Crystal, Symmetry, System, Functional, E_form [eV per atom], measured
CdS₂Y₄, Cmcm, -, GGA-PBEsol, -1.4, -
Sr3SbAs, P21/c, -, r2SCAN+rVV10, -1.3, -
Heusler Ag₂InY, -, -, r²SCAN, -0.4, -
aluminium monoselenide, P6₃/mmc, -, r2SCAN+rVV10, -0.8, -
orthorhombic inverse perovskite Ca₃GeO, Pnma, -, r²SCAN, -1.7, -
Ho₂InNi₂, Cmmm, -, r2SCAN+rVV10, -0.6, -
rock-salt InP, Fm-3m, -, r²SCAN, -0.1, InP (F-43m): formation enthalpy -88.7 kJ/mol (298 K)
FTi₃₆, P-3m1, spin-restricted, r²SCAN, -0.1, -
Au₁₆WY₁₅, Fm-3m, -, r²SCAN, -0.8, -
ordered Hf₀.₅Zr₁₃.₅Te₁₃, Amm2, spin-restricted, r²SCAN, -0.9, -
Fe₂Ni₅Zr₂, C2/m, -, r²SCAN, -0.3, -
GaMo₄S₄Se₄, F-43m, -, r²SCAN, -0.8, -